Within PET-MAD-S 1.6+D3(BJ) (machine-learned potential), kawazulite (Bi2Te2Se) (+1.8% shear strain between [11-20] and [1-100]) is found to have a lowest optical phonon at the zone centre (negative if imaginary) of 36.52 cm⁻¹.

monoclinic Li2CrInO4 (C2/m) was studied in PBEsol, where its calculated band gap equals 1.3 eV.

orthorhombic Sr2SnTe3Se (Ama2) was studied in HSE06, where its volume equals 36 Å³ per atom.

r-BN was studied in HSE06+BSE, where its binding energy of the lowest direct exciton equals 0.833 eV, its energy of the lowest bright exciton equals 5.169 eV and its refractive index at 589 nm with excitons equals 2.209. Experimentally, BN (hexagonal, P63/mmc) has an exciton binding energy of 130 meV. Experimentally, BN (phase not stated) has a refractive index of 2.1 (long-wavelength electronic limit).

Within HSE12s, anti-CdI2-type Ti2O (+3% shear strain between [11-20] and [1-100]) is found to have a calculated band gap of 0.0 eV.

orthorhombic HfSiC2 (Pmn21) was studied in PBEsol, where its formation energy equals -0.2 eV per atom.

Within SCAN+rVV10, hafnon (HfSiO4) (+0.5% uniaxial strain along [001]) is found to have a calculated smallest direct gap of 6.416 eV.

Rh3Sn (Pm-3m) was studied in PBEsol, where its volume equals 15 Å³ per atom.

Within r²SCAN, B3 AlAs (+2.4% shear strain between [001] and [110]) is found to have a mean distance to the nearest neighbour of 2.446 Å, a shortest distance from Al to its first shell of neighbours of 2.446 Å and a longest distance from Al to its first shell of neighbours of 2.470 Å.

Within PBEsol, orthorhombic Ru4NiPdAl4 (Amm2) (-0.5% uniaxial strain along [001]) is found to have a lowest optical phonon at the zone centre (negative if imaginary) of -47.82 cm⁻¹.

HfAl2Mn3 (P4/mmm) (+1.8% shear strain between [100] and [001]) was studied in TASK, where its magnetic moment equals 1.7 μB per atom.

Within PBEsol on HSE06 bands + SOC, AgAlO2 (P63/mmc) is found to have an electron mobility at 300 K (mean over directions) of 99.70 cm²/(V s), an electron mobility at 300 K (in the basal plane) of 59.92 cm²/(V s) and an electron mobility at 300 K (along c) of 179.3 cm²/(V s).